- orthorhombic NiGe (space group Pnma): LDA energy of formation -0.39 eV per atom
- IrMoO5 (space group Amm2): r2SCAN (remark: doubtful: it includes the strain energy of another functional's geometry) energy of formation -1.39 eV per atom
- tetragonal Cu₂Ge₂Sr (space group I4/mmm, No. 139): MACE-MPA-0 (machine-learned potential) energy of formation -0.37 eV per atom
- Fe2P-type GePt₂ (space group P6̄2m, No. 189): LDA (remark: doubtful: it includes the strain energy of another functional's geometry) energy of formation -0.36 eV per atom